Calculated properties

[WC] Mg3NiPd2Ga3 (P-62m) (remark: doubtful: it includes the strain energy of another functional's geometry): MgPdGa–MgNiGa mixing energy (P-62m endmembers as reference) = -23.40 meV/atom